RPBE on rescaled rev-vdW-DF2 geometries gives B in place of one Si atom in the top plane of the Si-terminated TaSi2(10-12) surface (remark: the same calculation in rev-vdW-DF2 missed its lab check on pure metals) a substitutional impurity formation energy (μ_B set by gaseous BH3 minus 3/2 H2, μ_Si by bulk solid Si) of 0.42 eV and a segregation energy E_seg with respect to the same type of site at a depth of 4.2 Å (negative if this site is favoured) of -0.25 eV. BEEF-vdW on rescaled rev-vdW-DF2 geometries predicts that O in place of one N atom 2.4 Å below the N-terminated ε-TaN(10-11) surface (remark: the same calculation in rev-vdW-DF2 missed its lab check on pure metals; metastable, as the impurity lies lower away from the site) has a substitution energy (O taken from gaseous H2O minus H2, N returned to gaseous NH3 minus 3/2 H2) of 0.53 eV and a segregation energy E_seg with respect to the same type of site at a depth of 4.8 Å (negative if this site is favoured) of 0.00 eV.